We ran r²SCAN on Au$_{5}$Ge$_{3}$F (#11) and found that its density is 11.86 g/cm³, its energy above competing phases is 67 meV/atom, its cohesive energy is 3.59 eV/atom and its states at Fermi level is 0.23 per eV per atom. When Ba$_{4}$Hf$_{3}$Ta$_{8}$O$_{23}$ (#164) is calculated with HSE, the calculated band gap is 0.54 eV. When Ti$_{6}$W$_{7}$S$_{26}$ (#8) (no spin) is calculated with r2SCAN+rVV10, the formation energy is -1.15 eV/atom. We ran r²SCAN on a (311)-oriented surface of Ti$_{2}$VMn (#225) and found that its work function is 3.52 eV.